{"compound": "chlorinated monoclinic HfO2(-111), with 2.3 terminal Cl and 6.9 bridging Cl per nm²", "system": "surface Hf atom (bonded to 4 O and 3 Cl; 2.1 Å below the surface's top heavy atom; one of 3 alike)", "method": "r2SCAN ΔSCF on r2SCAN+rVV10 geometries", "remark": "its lab check passed, but had no case like this; less sure for a transition metal in a compound", "core-level Hf 4f7/2 binding-energy shift (relative to the substrate's own line) [eV]": 0.15, "initial-state part of the Hf 4f7/2 shift (relative to the substrate's own line) [eV]": 0.12, "final-state (screening) part of the Hf 4f7/2 shift (relative to the substrate's own line) [eV]": 0.03}